Computed values

[HSE06] BaAs2O6 (space group C2/c), +1.5% uniaxial strain along [001]: computed bandgap = 4.9 eV
[PBEsol] ordered Cd0.75Zn0.25S0.5Te0.5 (space group R3m, #160), (0001) plane strained biaxially by +1%, remaining dimensions unchanged (remark: doubtful: the gap is so narrow that the bands may be crossed or inverted): computed bandgap = 0.1 eV
[PBEsol0] C8H4Cl2N2 (space group C2/c, #15): computed bandgap = 4.1 eV
[HISS] In2BiSe (space group P4/mmm): computed bandgap = 0.0 eV